Calculated properties

Crystal; Symmetry; Case; Functional; Result
GeSi2O6; #21; -; r²SCAN; computed band gap 5.42 eV
Mg2ZnO3; P-3m1; -0.5% biaxial strain in the (11-20) plane; optB88-vdW; volume 9.7 Å³ per atom